HISS gives the H interstitial near the interface between HfO2/SiO2 and Si0.75Ge0.25(001) strained to Si (1.6 Å into the amorphous SiO2 from interface 1, the upper (001) face of Si0.75Ge0.25 against SiO2, bonded to 1 O at charge +1, bonded to 1 Si at charge -1) (remark: one site in one model; shallow levels aren't counted; a lower state of another sort isn't counted; its depth differs with its charge) a charge state with minimum formation energy at the Si0.75Ge0.25 VBM of 1 e and a thermodynamically stable charge state at E_F = E_CBM in Si0.75Ge0.25 of -1 e.
r2SCAN predicts that an N dangling bond (backed by two Si) near the interface of nitrided SiO2 on Si0.75Ge0.25(110) strained to Si (0.2 angstroms inside the Si0.75Ge0.25 from interface 2) (remark: one site in one model; shallow levels aren't counted; the defect moves or rebonds away from this site) has a charge state with minimum formation energy at the Si0.75Ge0.25 VBM of 1 e and a thermodynamically stable charge state at E_F = E_CBM in Si0.75Ge0.25 of 0.00 e.
TASK gives V_Ge near the interface of Si0.75Ge0.25 grown pseudomorphically on Si(001) (2.1 Å from the interface 1 plane, in Si0.75Ge0.25, coordinated to 4 Si) (remark: one site in one model; shallow levels aren't counted; a nearby site is lower; a lower state of another sort isn't counted) a charge state with minimum formation energy at the Si0.75Ge0.25 VBM of 0.00 e and a thermodynamically stable charge state at E_F = E_CBM in Si0.75Ge0.25 of -2 e.